According to rev-vdW-DF2, the reaction Hf(N(CH3)2)(NH)* + H* → Hf(NH)* + HN(CH3)2* on Hf/N-terminated HfN(100) (remark: the program warned about an electronic state; the saddle is only one stage's, and another may be higher; DFT didn't follow the whole path) has a hafnium-nitrogen distance in the activated complex (bond being broken) of 3.34 Å, a N-H bond length in the transition state (forming bond) of 1.04 Å, a magnitude of the TS imaginary frequency with the slab atoms held fixed of 65 cm^-1, a q_ads(TS), net Bader charge of -0.26 e and a zero-point energy correction to the forward activation energy of 0.12 eV.